According to DFT-r2SCAN, LaFe₃ [R3̄m, No. 166] has a d ln M/d ln V of 0.73 and a bulk modulus B of 79.8 GPa. According to r²SCAN+U, Y₂FeIrO₇ [Imma, No. 74] has a d ln M/d ln V of 0.45 and a bulk modulus B of 191 GPa. According to r²SCAN+rVV10, CsEuS₂ [P6₃/mmc, No. 194] has a d ln M/d ln V of 0.13 and a bulk modulus B of 39.5 GPa. According to DFT-r2SCAN, Fe₅Al₃ [Im3̄m, No. 229] has a d ln M/d ln V of 0.86 and a bulk modulus B of 136 GPa.